Simulation summary

RPBE at r2SCAN's lattice gives the tellurium-oxygen pair (Te_Si–O_i) in Si (charge +1, Cs symmetry, local vibrational mode: the 2nd highest of 2, mostly of atoms other than the defect's O) a harmonic wavenumber (64-site cell, one k-point) of 620 cm-1. DFT-PBEsol predicts that the band of the Si-O stretch of OH bonded to Si (mixed with the bend of OH bonded to Si; motion of the slab's own bonds; 4 modes per cell) at the reacting site before the step O-H* + Si(nPr)(OMe)3 → O-Si(nPr)(OMe)2* + MeOH on SiO2(101) (α-cristobalite, 4.9 single silanols/nm²) (lateral cell size 1.6 nm²) (remark: such values missed their lab check in r2SCAN+rVV10) has a harmonic wavenumber (intensity-weighted mean) of 895 cm-1.